rev-vdW-DF2//r2SCAN+rVV10 gives the reaction H2(g) + Cl* → H* + HCl(g) (exchange with a surface group; the two bonds swap partners) at a surface Si atom at a step's edge on H-covered 4H-SiC(000-1) with bilayer steps, apart from the reacting sites (H adsorbed on a neighbouring Si atom, 2.62 nm² slab cell) (remark: not checked against measurements) an activation barrier relative to the adsorbed state of 2.40 eV, an E_TS − E(separated reactants) of 2.35 eV and an E_a,rev (from adsorbed products) of 1.65 eV. HSE06 gives Al on Si's site next to interstitial Cu in alpha-quartz SiO2 (P3221) (charge +1, spin 1/2, about C1 symmetry, nucleus: Si with 4 O at 1.59 to 1.64 Å, 2.8 Å from the atom with the most spin) (remark: the isotropic part lacks core polarization) a smallest-magnitude principal value of the ²⁹Si hyperfine tensor of 1.81 MHz, a ²⁹Si hyperfine parameter A_2 (principal values ordered by magnitude) of 2.73 MHz and a ²⁹Si principal hyperfine coupling constant of largest magnitude of 3.90 MHz. optB88-vdW//rev-vdW-DF2 gives the reaction RhCl(CO)2* + Al* → Rh(CO)2* + AlCl* on Al/Rh-terminated RhAl(110) (remark: the same calculation in rev-vdW-DF2 missed its lab check; close to its periodic image, so may depend on the cell's size) a transition-state energy relative to the separately adsorbed reactants of 0.26 eV. r2SCAN gives an O atom (bonded to 2 In and 1 Zn; 3.20 Å from the defect) at an O vacancy (charge 0; the missing O was bonded to 1 In and 2 Ga; nearest metals Ga at 1.7 Å, In at 1.9 Å, Ga at 2.4 Å, In at 3.3 Å and Ga at 3.4 Å) in amorphous InGaZnO4 generated with a cooling rate of 3 K/ps (remark: not checked against measurements; a learned potential made the glass; with the core hole its sign may differ) an initial-state chemical shift of the O 1s binding energy from its mean in the defect-free film of -0.46 eV and an initial-state O 1s core-level binding energy shift relative to the same atom in the defect-free structure of 0.11 eV. r2SCAN+rVV10 predicts that the band of the Si-H stretch of SiH2 bonded to two Si (the higher in wavenumber of 2 such; one mode per cell) at the reacting site before the step H* + H* → H2(g) (with one atom from each of two neighbouring top atoms that aren't dimerised (SiH-H and GeH-H); each site atom also has an outer H) on hydrogen-covered 2×1 silicon (001) surface (computational cell 2.4 nm² in area) (remark: not checked against measurements; this method's intensities are noisy on Si and Ge, and weak ones by twofold or more) has a surface-normal component of the infrared intensity per cell of 10 km/mol. r2SCAN-D4//ωB97X-D3(BJ) predicts that the polar dissociation of an isolated TaCl4(OCH2CF3) molecule to TaCl3(OCH2CF3)⁺ and Cl⁻ by electron impact (remark: not checked against measurements) has a thermodynamic threshold (T = 0 K) of 6.99 eV. HSE06 gives a C dangling bond (backed by three Si) near the interface of SiO2 on 4H-SiC(1-100) (1.4 Å into the 4H-SiC from interface 2) (remark: one site in one model; this method failed its lab check) a Hubbard U of the defect level, U_eff, with q = 0 as the middle charge state of 1.91 eV. harmonic transition-state theory on r2SCAN+rVV10//rev-vdW-DF2 gives the reaction RuCl3* → RuCl2* + Cl* on Al-terminated RuAl(100) (remark: the same calculation in rev-vdW-DF2 missed its lab check on barriers; a bond is so stretched that an adsorbate may be little more than its pieces) a log₁₀ of the forward rate constant k_f (s⁻¹) at 200 °C of 11.8, a log₁₀ of the forward rate constant k_f (s⁻¹) at 300 °C of 11.9 and a log₁₀ of the forward rate constant k_f (s⁻¹) at 400 °C of 12.0. TASK predicts that interstitial H near the interface of Al2O3 on GaN(0001) (5.1 Å into the amorphous Al2O3 from interface 1, the Ga face, (0001), of GaN against Al2O3, bonded to 1 O at charge +1, bonded to 1 Al at charge -1) (remark: one site in one model; shallow levels aren't counted; includes a wider rearrangement of the stack) has an energetically favoured charge state with E_F at the top of the GaN valence band of 1 e and an equilibrium charge state with E_F at the conduction band edge of GaN of -1 e. RPBE on rescaled r2SCAN geometries predicts that brittle cleavage parallel to the (100) crystallographic plane of titanium(III) nitride (Fm-3m, no. 225) (both surfaces Ti–N terminated, initial interplanar distance 2.12 Å at the cleavage plane) (remark: not checked against measurements) has an ideal work of separation to form two surfaces relaxed with (1×1) periodicity of 2.06 J/m², an unrelaxed work of separation (both surfaces combined) of 2.71 J/m² and an ideal cleavage strength (rigid separation, estimated at the opening where the r2SCAN stress peaks) of 26.8 GPa. scalar-relativistic Hartree-Fock predicts that an isolated system of one neutral neon atom and one neutral silicon atom (collision: head-on, energy: CM frame, electronic state: lowest found) (remark: not checked against measurements) has a minimum internuclear distance at a collision energy of 1000 eV of 0.342 Å and a minimum internuclear distance at a collision energy of 3000 eV of 0.2089 Å. LAK with a full core hole on r2SCAN geometries gives an O atom (neighbours Ga at 1.78 Å (which has 3 O), Zn at 1.96 Å (4 O), Zn at 2.02 Å (4 O); 3.41 Å from the defect) at an O vacancy (charge +2; the missing O was bonded to 1 In, 1 Ga and 2 Zn; nearest metals Zn at 2.4 Å, In at 2.5 Å, Zn at 2.7 Å, Zn at 2.9 Å and Ga at 3.0 Å) in In-Ga-Zn oxide (amorphous, 1:1:2 metal atomic ratio) (1 eV broadening applied, energy calibrant: measured ZnO peak) (remark: not checked against measurements; a learned potential made the glass; includes a lasting rearrangement of the glass) an O K-edge XANES peak height (absolute cross section, peak 1 of 3) of 0.86 Mb, an O K-edge XANES peak height (absolute cross section, 2nd of 3 peaks) of 0.71 Mb and an O K-edge XAS peak height (absolute cross section, 3rd of 3 peaks) of 0.76 Mb. PBE0-D3(BJ)//ωB97X-D3(BJ) predicts that the polar dissociation of an isolated WO2I molecule to WOI⁺ and O⁻ by electron impact (remark: not checked against measurements) has a thermodynamic threshold (T = 0 K) of 13.74 eV. r2SCAN+rVV10 predicts that the reaction 1/2 O2(g) → O(surface) on Ru(10-10) slab, initially bare, with O surface coverage of 8.7 atoms per square nanometre (periodic surface cell, 0.92 nm² in area) (remark: this method missed its lab check; r2SCAN+rVV10's magnetism here may be an artefact) has an avg. reaction energy, zero to current coverage of -2.81 eV and a ΔE_r averaged over the coverage interval starting at 6.5 nm⁻² and ending at this coverage of -2.66 eV. r2SCAN-D4//ωB97X-D3(BJ) gives the gas-phase EI fragmentation pathway CBr3I + e⁻ → CBr2I + Br⁺ + 2e⁻ a thermodynamic threshold (T = 0 K) of 13.88 eV. r2SCAN predicts that the Σ3 [1-10] (110)/(114) ATGB in rocksalt ZrN (remark: not checked against measurements; the cut leaves faces that lie above the crystal's plain ones) has a W_sep of 4.05 J/m². ωB97M-V//r2SCAN+rVV10 gives SiMe3Cl adsorbed on aminated monoclinic HfO2(001), with 3.8 bridging NH2 and 3.8 bridging OH per nm² (coverage 0.95 per nm², reacted: split into SiC3H9 (on N) and Cl (on Hf), 1 Si-Cl bond opened) (remark: not checked against measurements; the surface is metastable, as it has a lower form; other products may be lower) a reactive adsorption energy relative to the gas-phase molecule (negative = exothermic) of -1.15 eV. r2SCAN+rVV10 predicts that NO adsorbed on fluorinated monoclinic ZrO2(-111), with 18.0 F per nm² (coverage 0.75 per nm², intact) (remark: the surface is metastable, as it has a lower form) has a shortest adsorbate–surface N–Zr distance of 2.70 Å and a largest change in d(N–O) from the free to the adsorbed molecule of -0.011 Å. rev-vdW-DF2//r2SCAN+rVV10 predicts that the reaction triazole → C2H2N3* + H* (by C-H scission; triazole = 1,2,4-triazole) on bare (110) face of tungsten (1.13 nm² of surface per supercell) (remark: not checked against measurements) has a reaction energy from the separated reactants to the adsorbed products of -2.45 eV. B2GP-PLYP-D3(BJ)//ωB97X-D3(BJ) gives dissociative electron attachment to gas-phase SiH2ClBr yielding Cl⁻ and SiH2Br (remark: not checked against measurements) a thermodynamic threshold (T = 0 K) of 1.09 eV. RPBE + transition-state theory with r2SCAN vibrations gives the lutetium vacancy on the lutetium-terminated (010) face of LuSi in the CrB structure (unreconstructed, termination with the lowest surface energy) (remark: the same calculation in r2SCAN missed its lab check on pure metals' adatoms; uses lower magnetic states in which it wasn't relaxed; this ideal face wouldn't be stable in equilibrium) a base-10 logarithm of the defect diffusion coefficient (cm²/s) across [001] at 300 °C of -25.5, a decimal logarithm of the thickness-weighted surface mass diffusivity δD in cm³/s at 100 °C, across [001], in the stoichiometric crystal of -50.4, a decimal logarithm of the thickness-weighted surface mass diffusivity δD in cm³/s at 300 °C, across [001], in the stoichiometric crystal of -36.0 and a decimal logarithm of the thickness-weighted surface mass diffusivity δD in cm³/s at 400 °C, across [001], in the stoichiometric crystal of -32.0. HSE06 on r2SCAN geometries predicts that SiGe (F-43m) with Sb on 3.12% of the Ge sites (7.3×10²⁰ cm⁻³) (ordered alloy, periodic array of neutral dopants, at the undoped r2SCAN lattice, no spin-orbit coupling) (remark: not checked against measurements) has a free electrons per dopant of 1 and a calculated band gap of the pristine host of 1.091 eV. r2SCAN with semicore states gives an O atom (bonded to 2 In and 1 Ga at 1.82 to 2.17 Å) in In-Ga-Zn oxide (amorphous, 4:1:1 metal atomic ratio) (defect-free quenched configuration #3) (remark: such values missed their lab check; a learned potential made the glass) a NQCC C_Q for ¹⁷O of 5.21 MHz. rev-vdW-DF2//r2SCAN+rVV10 predicts that the etch step Br2(g) → Br (on 1 Al) + Br (on 1 O) (Br2 breaking its Br-Br bond) on clean α-Al2O3(0001) surface (simulation box with 1.37 nm² in-plane area) (remark: not checked against measurements) has a pre-reaction adsorption energy (negative = favorable) of -0.77 eV and a ΔE (separated reactants → product) of -0.48 eV.